Calculated properties

formula	symmetry	functional	min. optical phonon freq. at Γ (imag. as negative) [cm^-1]
LuIn2GaO6	R3	vdW-DF	113.9
hexagonal Be2 C2 Ta1 V1	P-6m2, No. 187	MACE-MPA-0 (machine-learned potential)	184.4